DFT results

crystal & system & method & O K-edge energy at the first inflection point (full core hole) [eV] & full-core-hole first-peak position in O 1s XAS [eV] & O K-edge XANES first-peak cross section (full core hole) [Mb] & photon energy of the most intense O 1s NEXAFS resonance with a full core hole [eV] \\
\hline
spinel cobalt rhodium oxide & element: O, hole: whole & r²SCAN, with a whole hole & 531.0 & 531.6 & 1.803 & 531.6 \\